{"formula": "orthorhombic La2OSe2 (1 1 0) surface", "sg": "No. 36", "case": "thickness t = 4.0 Å", "xc": "HISS", "remark": "doubtful: it includes the strain energy of another functional's geometry", "surface energy σ [J/m²]": 0.67}
{"formula": "monoclinic HfZr2S3Se3", "sg": "No. 8", "xc": "rev-vdW-DF2", "formation energy from the elements [eV/atom]": -1.54}
{"formula": "Ir6NiGa5", "case": "(001) slab, approximately 13 Å thick, {110} in cubic notation, with cadmium replacing the outermost gallium", "xc": "PBEsol+DMFT", "largest screened d-shell local moment in the paramagnetic phase [μ_B]": 0.337, "highest instantaneous on-site magnetic moment of the d electrons [μ_B]": 1.080, "quasiparticle mass enhancement": 1.210}
{"formula": "orthorhombic Hf2Ni3", "sg": "No. 64", "xc": "PBEsol", "formation energy from the elements [eV/atom]": -0.43}
{"formula": "rhombohedral Ti7Cr6 (10-11) surface", "sg": "No. 166", "case": "thickness t = 8.2 Å", "xc": "PET-OMat-S (machine-learned potential)", "surface energy σ [J/m²]": 2.20}
{"formula": "monoclinic KLa2TaO6", "sg": "No. 12", "case": "neutral point defect V_K, periodic cell with 40 atoms", "xc": "r²SCAN+D3(BJ)", "net magnetic moment of the simulation cell (spin only) [μ_B]": 0.998, "highest spin moment of any atom [μ_B]": 0.123}
{"formula": "Cu2HgSnTe4", "sg": "I-42m", "case": "In substituting for Cu, 1 in 8", "xc": "vdW-DF2", "computed highest occupied to lowest unoccupied eigenvalue gap [eV]": 0.000}
{"formula": "tetragonal Zr8Sn", "sg": "No. 139", "xc": "HISS", "computed band gap [eV]": 0.00}